First-principles data

Calculations on tetragonal Mo₇W in I4/mmm, #139 with PET-OMat-S (machine-learned potential) yield a bulk modulus of 253 GPa.

Calculations on Ga2BAlN3As in Pm with MACE-MPA-0 (machine-learned potential) yield a bulk modulus of 120 GPa.

Calculations on hexagonal BeRbAs in P6̄m2, #187 with MACE-MPA-0 (machine-learned potential) yield a bulk modulus of 43 GPa.

With PET-OMat-S (machine-learned potential), we obtain for hexagonal ZnGaZr₆ in P6̄m2, #187 a bulk modulus of 95 GPa.

Calculations on NaKInGaF6 in F-43m with PBEsol yield a bulk modulus of 48 GPa.

With PBEsol, we obtain for orthorhombic AuCs₂I in Cmcm, #63 a bulk modulus of 9 GPa.

Calculations on HfAgNiCu in Pmmm with PBEsol yield a bulk modulus of 150 GPa.

With HSEsol, we obtain for monoclinic Bi₂Mg₂O₇ in C2/m, #12 a bulk modulus of 89 GPa.

Calculations on orthorhombic Ga₃AgSr₂ in Pmm2, #25 with PET-OMAD-S (machine-learned potential) yield a bulk modulus of 41 GPa.

Calculations on rhombohedral TiZrNSe in R3m, #160 with PET-OMat-S (machine-learned potential) yield a bulk modulus of 151 GPa.

With PET-OMAD-S+D3(BJ) (machine-learned potential), we obtain for orthorhombic AuRb₂As in Cmcm, #63 a bulk modulus of 25 GPa.

Calculations on tetragonal Sn₂W in I4/mcm, #140 with PBEsol yield a bulk modulus of 139 GPa.

With PET-MAD-S 1.6 (machine-learned potential), we obtain for Co2SbAsO2 in P21 a bulk modulus of 139 GPa.

With PBEsol, we obtain for tetragonal CuAuMg₄ in I422, #97 a bulk modulus of 65 GPa.

Calculations on InBAl3Sb5 in Imm2 with PET-OMat-S (machine-learned potential) yield a bulk modulus of 51 GPa.

With PBEsol, we obtain for monoclinic GaZnZr in C2/m, #12 a bulk modulus of 123 GPa.

Calculations on tetragonal NbHfSc₂Ge₂ in P4̄m2, #115 with PBEsol yield a bulk modulus of 111 GPa.

Calculations on tetragonal In₂Ni in P4/mmm, #123 with PBEsol yield a bulk modulus of 93 GPa.

Calculations on tetragonal TlRuIrSc₃ in I4/mmm, #139 with PBEsol yield a bulk modulus of 118 GPa.

With PBEsol, we obtain for orthorhombic W₃V₂C₅ in Amm2, #38 a bulk modulus of 357 GPa.

Calculations on rhombohedral ZnAuSrBa in R3m, #160 with PBEsol yield a bulk modulus of 20 GPa.

Calculations on tetragonal La₃O₄Br in P4/mmm, #123 with SG4 yield a bulk modulus of 55 GPa.

With SevenNet-0 (machine-learned potential), we obtain for rhombohedral KCO₃ in R3̄c, #167 a bulk modulus of 18 GPa.

Calculations on rhombohedral Pt₃Te₄Se₂ in R3, #146 with rVV10 yield a bulk modulus of 55 GPa.